Simulation summary

We ran DFT (r2SCAN) on hexagonal BaMgCO3F2 (P6_3/m) and found that its density ρ is 4.324 g/cm^3, its average distance from each atom to its closest neighbor is 1.721 Å, its a-axis lattice constant is 4.855 Å, its lattice parameter c is 9.769 Å and its mean Mg-site bond distance (CN = 5) is 2.008 Å.